First-principles data

Calculations on Te<sub>O</sub> in β-gallium sesquioxide (charge 0, on the O site with 3 Ga at 1.84 to 1.94 Å) with DFT-r2SCAN (remark: such values missed their lab check, which had only other elements) yield an initial-state Ga 2p core-level shift ΔE<sub>B</sub> with respect to the perfect crystal for the atom at 2.4 Å from the defect centre of 0.57 eV, an initial-state Ga 2p core-level binding-energy shift relative to the perfect crystal, averaged over 2 atoms 2.5 Å from the defect center of 0.26 eV, an initial-state Ga 2p core-level binding-energy shift relative to the perfect crystal, averaged over 2 atoms 2.9 Å from the defect center of 0.04 eV and an initial-state Ga 2p core-level shift ΔE<sub>B</sub> with respect to the perfect crystal for the atom at 3.2 Å from the defect centre of 0.17 eV.

Calculations on the B<sub>Ga</sub>–Mg<sub>Ga</sub> pair in wurtzite gallium mononitride (charge -1) with DFT-r2SCAN (remark: such values missed their lab check, which had only other elements) yield an initial-state Ga 2p core-level shift ΔE<sub>B</sub> with respect to the perfect crystal for the atom at 2.6 Å from the defect centre of -0.35 eV, an average initial-state Ga 2p core-level shift (CLS, binding-energy scale) from pristine bulk for 2 atoms in the shell 2.7 Å from the defect center, lower in value of the shell's 2 environments of -0.41 eV, an initial-state chemical shift of the gallium 2p binding energy, referenced to the perfect lattice, for the atom with the higher value of 2 distinct kinds lying 2.7 Å from the centre of the defect of -0.34 eV, an initial-state Ga 2p core-level binding-energy shift relative to the perfect crystal, averaged over 2 atoms 3.6 Å from the defect center of -0.48 eV, an initial-state Ga 2p core-level binding-energy shift relative to the perfect crystal, averaged over 3 atoms 4.1 Å from the defect center of -0.20 eV and an initial-state Ga 2p core-level binding-energy shift relative to the perfect crystal, averaged over 2 atoms 4.2 Å from the defect center of -0.48 eV.